Computed values

Task: estimate the ωB97M-V//r2SCAN+rVV10 result for the reaction Zr* + 4 F* + TMEDA(g) → Zr vacancy + ZrF4(TMEDA)(g) (TMEDA = tetramethylethylenediamine) at a top Zr atom (originally bonded to already come out onto the surface, 6.4 Å from its site, and has 6 F) on fluorinated monoclinic ZrO2(-111), with 18.0 F per nm² (in a rebuilt form of the surface, 1.33 nm² cell) (remark: not checked against measurements; the surface has many rebuilt forms, and lower ones may exist; the surface is metastable, as it has a lower form).
Answer: overall ΔE per removed atom 0.46 eV

Task: estimate the HSE06-D3(BJ)//r2SCAN+rVV10 result for the reaction Sc* + 3 F* + 3 Al(CH3)3(g) → Sc vacancy + Sc(CH3)3(g) + 3 AlF(CH3)2(g) at a top Sc atom (originally bonded to 6 F) on sixfold-coordinated site on ScF3(100) (cell area 1.62 nm²) (remark: r2SCAN+rVV10 missed its lab check on which materials etch; includes a rearrangement of the surface; the vacancy's form may be peculiar to r2SCAN+rVV10).
Answer: overall ΔE per removed atom 6.74 eV

Task: estimate the HSE06-D3(BJ)//r2SCAN+rVV10 result for the reaction La* + 3 F* + HCOOH(g) → La vacancy + LaF2(HCOO)(g) + HF(g) at a top La atom (originally bonded to 9 F) on LaF3(0001) (1.33 nm² cell) (remark: r2SCAN+rVV10 missed its lab check on which materials etch).
Answer: overall ΔE per removed atom 5.66 eV

Q: What does HSE06-D3(BJ)//r2SCAN+rVV10 give for the reaction In* + 3 F* + SiI4(g) → In vacancy + InF2I(g) + SiFI3(g) at a top In atom (originally bonded to 3 O and 3 F) on fluorinated (111) facet of bixbyite In2O3 carrying 3.4 F per square nanometre (cell area 1.78 nm²) (remark: r2SCAN+rVV10 missed its lab check on which materials etch)?
A: The overall ΔE per removed atom is 4.64 eV.

Task: estimate the HSE06-D3(BJ)//r2SCAN+rVV10 result for the reaction Mg* + 2 Cl* + 2 Hacac(g) → Mg vacancy + Mg(acac)2(g) + 2 HCl(g) at a top Mg atom (originally bonded to 5 Cl) on MgCl2 surface with (10-14) orientation (cell area 1.56 nm²) (remark: r2SCAN+rVV10 missed its lab check on which materials etch).
Answer: overall ΔE per removed atom 2.37 eV

Q: What does r2SCAN+rVV10 give for the reaction Al* + 3 F* + 3 Sn(acac)2(g) → Al vacancy + Al(acac)3(g) + 3 SnF(acac)(g) at a top Al atom (originally bonded to 5 F) on α-AlF3(01-12) at the pentacoordinated surface site (cell area 1.92 nm²) (remark: this method missed its lab check on which materials etch)?
A: The overall ΔE per removed atom is 3.79 eV.

Q: What does HSE06-D3(BJ)//r2SCAN+rVV10 give for the reaction In* + 3 F* + 2 HBr(g) → In vacancy + InFBr2(g) + 2 HF(g) at a top In atom (originally bonded to 6 F) on InF3(01-12) (1.17 nm² cell) (remark: r2SCAN+rVV10 missed its lab check on which materials etch)?
A: The overall ΔE per removed atom is 2.96 eV.

Q: What does HSE06-D3(BJ)//r2SCAN+rVV10 give for the reaction Sn* + 4 F* + CH3OH(g) → Sn vacancy + SnF3(OCH3)(g) + HF(g) at a top Sn atom (originally bonded to 5 O and 1 F) on fluorinated rutile SnO2 (110) facet with 9.3 × 10¹⁴ F atoms/cm² (cell area 1.29 nm²) (remark: r2SCAN+rVV10 missed its lab check on which materials etch; sensitive to the slab's thickness)?
A: The overall ΔE per removed atom is 5.93 eV.

Q: What does RPBE//r2SCAN+rVV10 give for the reaction Al* + 3 F* + 3 CH4(g) → Al vacancy + Al(CH3)3(g) + 3 HF(g) at a top Al atom (originally bonded to 3 O and 3 F) on fluorinated alpha-Al2O3(0001), 15.3 F/nm² (cell area 1.37 nm²) (remark: r2SCAN+rVV10 missed its lab check on which materials etch)?
A: The overall ΔE per removed atom is 8.05 eV.

Q: What does HSE06-D3(BJ)//r2SCAN+rVV10 give for the reaction Zr* + 4 F* + 2 Zn(C2H5)2(g) → Zr vacancy + ZrF2(C2H5)2(g) + 2 ZnF(C2H5)(g) at a top Zr atom (originally bonded to 6 F) on β-ZrF4(100) (1.54 nm² cell) (remark: r2SCAN+rVV10 missed its lab check on which materials etch)?
A: The overall ΔE per removed atom is 5.45 eV.

Q: What does RPBE//r2SCAN+rVV10 give for the reaction Zr* + 4 F* + 2 Al(CH3)3(g) → Zr vacancy + ZrF2(CH3)2(g) + 2 AlF(CH3)2(g) at a top Zr atom (originally bonded to 6 F) on amorphous ZrF4 (1.39 nm² cell) (remark: r2SCAN+rVV10 missed its lab check on which materials etch; one site of one small amorphous model)?
A: The overall ΔE per removed atom is 1.96 eV.

Q: What does r2SCAN+rVV10 give for the reaction Ga* + 3 F* + Hacac(g) → Ga vacancy + GaF2(acac)(g) + HF(g) at a top Ga atom (originally bonded to 3 F and 2 O) on β-Ga2O3(010) slab with a fluorinated surface holding 11.6 F per nm² (cell area 1.37 nm²) (remark: this method missed its lab check on which materials etch; the surface is metastable, as it has a lower form)?
A: The overall ΔE per removed atom is 3.88 eV.